DFT results

| Formula | Space group | Case | Theory | Remark | Result |
|---|---|---|---|---|---|
| trigonal K2AgIrCl6 | P-3m1, #164 | [1-100] axis strained uniaxially by -0.5% | MACE-MPA-0 (machine-learned potential) | - | total energy per atom referenced to zero strain 0.041 meV per atom; applied uniaxial stress (σ > 0 for tension) -0.093 GPa |
| rhombohedral InGa3AlSb5 | R3m, #160 | +2% equibiaxial strain in (0001) | r2SCAN+SOC | - | total energy per atom referenced to zero strain 8.105 meV per atom; ⟨σ∥⟩ (tension positive) 2.064 GPa |
| rhombohedral CdHg4SeTe4 | R3m, #160 | +1.5% equibiaxial strain in (11-20) | SevenNet-l3i5 (machine-learned potential) | - | total energy per atom referenced to zero strain 2.829 meV per atom; ⟨σ∥⟩ (tension positive) 0.847 GPa |
| tetragonal Ag2CdGeS4 | I-4, #82 | under biaxial strain of +2.25% in the (001) plane, other dimensions fixed | MACE-MPA-0 (machine-learned potential) | - | total energy per atom referenced to zero strain 7.622 meV per atom; ⟨σ∥⟩ (tension positive) 2.190 GPa |
| rhombohedral InS | R-3m, #166 | -3% equibiaxial strain in (0001) | LDA | - | total energy per atom referenced to zero strain 14.22 meV per atom; ⟨σ∥⟩ (tension positive) -3.171 GPa |
| MgCu2SiSeTe3 | Cm | +1.5% biaxial strain in the (001) plane | PBEsol | - | total energy per atom referenced to zero strain 2.218 meV per atom; ⟨σ∥⟩ (tension positive) 0.914 GPa |
| kesterite Cu2ZnGeS4 | I-4, #82 | +3% equibiaxial strain in (110) | r2SCAN | - | total energy per atom referenced to zero strain 15.80 meV per atom; ⟨σ∥⟩ (tension positive) 4.420 GPa |
| monoclinic CaMg5Se6 | C2/m, #12 | +0.5% equibiaxial strain in (100) | PBEsol | - | total energy per atom referenced to zero strain 0.410 meV per atom; ⟨σ∥⟩ (tension positive) 0.618 GPa |
| 4H-SnS2 | - | +1% equibiaxial strain in (0001) | LDA | - | total energy per atom referenced to zero strain 1.959 meV per atom; ⟨σ∥⟩ (tension positive) 1.399 GPa |
| monoclinic Y2O3 | C2/m | +2.25% shear strain between [100] and [010] | PET-OMat-S (machine-learned potential) | - | total energy per atom referenced to zero strain 2.002 meV per atom; tangential stress 2.051 GPa |
| SnPtS2Se2 | C2/m | -1.6% uniaxial strain along [001] | r2SCAN+D3(BJ) | - | total energy per atom referenced to zero strain 2.445 meV per atom; applied uniaxial stress (σ > 0 for tension) -2.067 GPa |
| GeSi3 | I-42d | -1.5% uniaxial strain along [100] | MACE-MPA-0 (machine-learned potential) | - | total energy per atom referenced to zero strain 1.185 meV per atom; applied uniaxial stress (σ > 0 for tension) -1.180 GPa |
| tetragonal B2PAs | I-42d, #122 | +1.6% equibiaxial strain in (100) | PBEsol | - | total energy per atom referenced to zero strain 6.707 meV per atom; ⟨σ∥⟩ (tension positive) 5.287 GPa |
| hexagonal N | P6_3/mmc, #194 | +4.5% [11-20] uniaxial strain, lateral dimensions fixed | BEEF-vdW | - | total energy per atom referenced to zero strain -0.160 meV per atom; applied uniaxial stress (σ > 0 for tension) 0.256 GPa |
| trigonal W2S3Te | P3m1, #156 | [11-20] axis strained uniaxially by +1% | vdW-DF2 | - | total energy per atom referenced to zero strain 1.097 meV per atom; applied uniaxial stress (σ > 0 for tension) 1.495 GPa |
| monoclinic Ag2SiSe3 | P2_1/c, #14 | [010] axis strained uniaxially by -2.4% | PBEsol | - | total energy per atom referenced to zero strain 1.786 meV per atom; applied uniaxial stress (σ > 0 for tension) -1.042 GPa |
| monoclinic HgZn3S2Se2 | Pm, #6 | [100] axis strained uniaxially by +1% | MACE-MPA-0 (machine-learned potential) | - | total energy per atom referenced to zero strain 0.682 meV per atom; applied uniaxial stress (σ > 0 for tension) 0.928 GPa |
| thortveitite (Sc2Si2O7) | C2/m, #12 | -2.4% equibiaxial strain in (001) | SevenNet-l3i5 (machine-learned potential) | - | total energy per atom referenced to zero strain 10.00 meV per atom; ⟨σ∥⟩ (tension positive) -5.737 GPa |
| tetragonal Ga2GeTe | I-42d, #122 | under biaxial strain of +3% in the (001) plane, other dimensions fixed | PBEsol | - | total energy per atom referenced to zero strain 15.84 meV per atom; ⟨σ∥⟩ (tension positive) 2.987 GPa |
| trigonal MgZn5O6 | P-3m1, #164 | +1% [0001] uniaxial strain, lateral dimensions fixed | r2SCAN | - | total energy per atom referenced to zero strain 0.976 meV per atom; applied uniaxial stress (σ > 0 for tension) 3.228 GPa |
| rhombohedral Al5As2P3 | R3m, #160 | +0.75% equibiaxial strain in (0001) | r2SCAN+D4 | - | total energy per atom referenced to zero strain 1.418 meV per atom; ⟨σ∥⟩ (tension positive) 1.408 GPa |
| rhombohedral In4GaP2Sb3 | R3m, #160 | -1% equibiaxial strain in (0001) | r2SCAN | - | total energy per atom referenced to zero strain 2.082 meV per atom; ⟨σ∥⟩ (tension positive) -1.139 GPa |
| rhombohedral CaIn2SnO6 | R3, #146 | +0.75% equibiaxial strain in (10-10) | LDA | - | total energy per atom referenced to zero strain 1.003 meV per atom; ⟨σ∥⟩ (tension positive) 1.657 GPa |
| orthorhombic TaNb3AsBi3 | Pmm2, #25 | [010] axis strained uniaxially by +2.4% | MACE-MPA-0 (machine-learned potential) | - | total energy per atom referenced to zero strain 2.101 meV per atom; applied uniaxial stress (σ > 0 for tension) 1.276 GPa |
| ZrO2 | P42/nmc | +2% biaxial strain in the (100) plane | r2SCAN | - | total energy per atom referenced to zero strain 7.136 meV per atom; ⟨σ∥⟩ (tension positive) 5.040 GPa |
| pyrochlore Lu2Ti2O7 | - | +1% [001] uniaxial strain, lateral dimensions fixed | PBEsol | - | total energy per atom referenced to zero strain 1.264 meV per atom; applied uniaxial stress (σ > 0 for tension) 3.583 GPa |
| trigonal Pb3Sn3S4Se2 | P3m1, #156 | [0001] axis strained uniaxially by +1% | LAK | doubtful: it relaxed to a cell whose proportions differ from the given one's by over 8% | total energy per atom referenced to zero strain 0.102 meV per atom; applied uniaxial stress (σ > 0 for tension) 0.156 GPa |
| triclinic ZnTiO3 | P-1, #2 | under biaxial strain of +2% in the (001) plane, other dimensions fixed | PBEsol | - | total energy per atom referenced to zero strain 6.361 meV per atom; ⟨σ∥⟩ (tension positive) 3.536 GPa |
| WN2 | Fd-3m | +2.4% biaxial strain in the (001) plane | MS1 | - | total energy per atom referenced to zero strain 9.274 meV per atom; ⟨σ∥⟩ (tension positive) 2.495 GPa |
| tetragonal Ag8Al | I4/mmm, #139 | +1.5% equibiaxial strain in (110) | SevenNet-l3i5 (machine-learned potential) | - | total energy per atom referenced to zero strain 1.426 meV per atom; ⟨σ∥⟩ (tension positive) 0.817 GPa |
| tetragonal NaGaO2 | I-42d, #122 | -3% equibiaxial strain in (100) | r2SCAN | - | total energy per atom referenced to zero strain 10.43 meV per atom; ⟨σ∥⟩ (tension positive) -4.511 GPa |
| InGaPAs | Pmm2 | -3.6% uniaxial strain along [001] | vdW-DF-C09 | - | total energy per atom referenced to zero strain 5.971 meV per atom; applied uniaxial stress (σ > 0 for tension) -2.097 GPa |